Compound & Symmetry & Functional & Result & measured \\
\hline
orthorhombic CoSe₂ & Pnnm & r2SCAN+rVV10 & crystallographic density D_x 6.99 g cm⁻³; cohesive energy (E_coh) 3.83 eV atom⁻¹; electronic DOS g(E_F) 0.291 per eV per atom & density 7.22 g/cm³ (hastite, calculated from X-ray cell) \\
MoIn₂O₃ & P3 & r2SCAN & crystallographic density D_x 6.64 g cm⁻³; ΔE vs. competing phases 60 meV atom⁻¹; cohesive energy (E_coh) 4.67 eV atom⁻¹; electronic DOS g(E_F) 0.13 per eV per atom & - \\
filled skutterudite Fe₄CaAs₁₂ & - & r2SCAN & crystallographic density D_x 6.72 g cm⁻³; ΔE vs. competing phases 3 meV atom⁻¹; cohesive energy (E_coh) 3.50 eV atom⁻¹; electronic DOS g(E_F) 0.34 per eV per atom & - \\
AgNiPS4 & C2 & r2SCAN+rVV10 & crystallographic density D_x 3.67 g cm⁻³; ΔE vs. competing phases 72 meV atom⁻¹; cohesive energy (E_coh) 3.71 eV atom⁻¹ & - \\